Crystal & System & Method & Result \\
\hline
the gas-phase reaction Hf(CH3O)3Cp + Si(OH)2(OSiH3)2 → Hf(OSi(OH)(OSiH3)2)(CH3O)2Cp + CH3OH & second reactant: a molecular model of a geminal silanol; surface modeled: silica & ωB97X-D3(BJ) & Hf-O distance (new bond, first product) 1.99 Å; Mayer bond index for the Hf-O bond formed in the first product 0.85; q_Hf (Hirshfeld, product 1) 0.75 e; r_H–O (new bond in product 2) 0.96 Å; H-O Mayer BO (bond formed, product 2) 0.98 \\
gas-phase reaction HfCl4 + Si(OH)(CH3)(OSiH3)2 → Hf(OSi(CH3)(OSiH3)2)Cl3 + HCl & second reactant: a molecular model of a silanol beside a methyl; surface modeled: a low-k organosilicate & ωB97X-D3(BJ) & Hf-O distance (new bond, first product) 1.91 Å; Mayer bond index for the Hf-O bond formed in the first product 1.11; q_Hf (Hirshfeld, product 1) 0.69 e; r_H–Cl (new bond in product 2) 1.28 Å; H-Cl Mayer BO (bond formed, product 2) 0.99 \\
the second transition state in the aqueous cleavage of the Hf-O bond of Hf(OH)3-OTi(OH)3 (a cluster model of doped or mixed HfO2) by H2O2 (keeping its O-O bond) & 3 further explicit waters, etchant at 1 mol/L, a path on which the metal first binds the new group; at this point: Hf-O forms and 2 H transfers & B3LYP-D4/C-PCM & d(Hf–O) for the bond to the leaving group 2.137 Å; imaginary-mode frequency ν_i (magnitude) 517 cm-1; r(Hf–O, forming) 2.119 Å; angle between the incoming and leaving groups at the reaction center 90 ° \\
gas-phase reaction Hf(CH3)2Cp2 + B(OH)(OSiH3)2 → Hf(OB(OSiH3)2)(CH3)2Cp + CpH & second reactant: a molecular model of boron's hydroxyl; surface modeled: silica & ωB97X-D3(BJ) & Hf-O distance (new bond, first product) 1.96 Å; Mayer bond index for the Hf-O bond formed in the first product 0.90; q_Hf (Hirshfeld, product 1) 0.69 e; r_H–C (new bond in product 2) 1.11 Å; H-C Mayer BO (bond formed, product 2) 0.92 \\
transition state of the gas-phase reaction Hf(CH3O)(MeCp)2(CH3) + Si(OH)(NH2)3 → Hf(OSi(NH2)3)(MeCp)2(CH3) + CH3OH & singlet path; second reactant: a molecular model of a silanol on nitride; surface modeled: silicon nitride & ωB97X-D3(BJ) & bond-breaking Hf···O distance 2.18 Å; Mayer bond order for the Hf-O bond being cleaved 0.61; bond-breaking H···O distance 1.17 Å; Mayer bond order for the H-O bond being cleaved 0.44; length of the developing hafnium–oxygen bond 2.32 Å; forming-bond Hf-O Mayer BO 0.49 \\
the second intermediate in the aqueous cleavage of the Hf-O bond of Hf(OH)3-OTi(OH)3 (a cluster model of doped or mixed HfO2) by H2O2 (keeping its O-O bond) & 3 further explicit waters, etchant at 1 mol/L, a path on which the metal first binds the new group; at this point: with the bond whole and a new group other than water on the metal & B3LYP-D4/C-PCM & d(Hf–O) for the bond to the leaving group 2.249 Å \\
gaseous Hf(OtBu)2⁺ & doublet, cation of: bis(tert-butoxo)hafnium & ωB97X-D3(BJ) & central atom–ligand distance d(Hf–O) 1.840 Å; O-Hf-O bond angle 113 ° \\
the product complex of the gas-phase reaction Hf(CH3O)3Cp + SiF(OH)(OSiH3)2 → Hf(OSiF(OSiH3)2)(CH3O)2Cp + CH3OH & singlet; second reactant: a molecular model of a silanol beside a fluoride; surface modeled: silica & ωB97X-D3(BJ) & Hf–O separation for the bond that undergoes scission in the reaction 2.38 Å; MBO(Hf–O) for the bond broken during the reaction 0.34; H–O separation for the bond that undergoes scission in the reaction 1.97 Å; MBO(H–O) for the bond broken during the reaction 0.04; Hf-O bond distance (bond that forms during the reaction) 2.05 Å; Hf–O Mayer BO (bond made in the reaction) 0.71 \\
first transition state in the aqueous cleavage of the Hf-O bond of Hf(OH)3-OAl(OH)2(H2O) (a cluster model of doped or mixed HfO2) by HF2⁻ & 3 further explicit waters, etchant at 1 mol/L, a path on which the metal first binds the new group; at this point: Hf-F forms & B3LYP-D4/C-PCM & d(Hf–O) for the bond to the leaving group 2.177 Å; imaginary-mode frequency ν_i (magnitude) 120 cm-1; r(Hf–F, forming) 2.903 Å; angle between the incoming and leaving groups at the reaction center 77 ° \\
gas-phase reaction HfI4 + Si(OH)(OSiH3)3 → Hf(OSi(OSiH3)3)I3 + HI & second reactant: a molecular model of a lone silanol; surface modeled: silica & ωB97X-D3(BJ) & Hf-O distance (new bond, first product) 1.90 Å; Mayer bond index for the Hf-O bond formed in the first product 1.13; q_Hf (Hirshfeld, product 1) 0.54 e; r_H–I (new bond in product 2) 1.61 Å; H-I Mayer BO (bond formed, product 2) 0.99 \\